Simulation summary

Calculations on the N_O-S_O complex in α-quartz silica (charge +1, atom: S with 1 N at 1.74 Å and 2 Si at 2.19 to 2.29 Å, part of the defect) with r²SCAN ΔSCF (remark: such values missed their lab check, which had only other elements) yield a S 2p core-level binding energy shift relative to substitutional S on the O site in charge state 0 of 3.62 eV, an initial-state term of ΔEB(S 2p) (reference: S on the O site, defect charge 0) of 3.84 eV and a core-hole screening contribution to the S 2p binding-energy shift with respect to substitutional S_O with charge 0 of -0.22 eV.